Calculated properties

a-Si:H with 10 at.% H (H12Si108 model), one CH4 molecule, lowest-energy interstitial site of one cell, centre 2.86 Å from the nearest pristine host atom, shortest contact with the host H···Si 2.41 Å by PBE0-D3(BJ) on r2SCAN+rVV10 geometries (remark: not checked against measurements; a learned potential made the glass) => ΔE_sol (free gas → dissolved state, negative if exothermic) 0.47 eV
an extra Mg atom in fluorosilicate glass (SiOF) with 7% F, charge +2, Fermi level at mid-gap, mean over cells' lowest sites by DD-PBE0 on r2SCAN geometries (remark: not checked against measurements; the glass is a bond-switching model) => solution energy relative to a free Mg atom -2.87 eV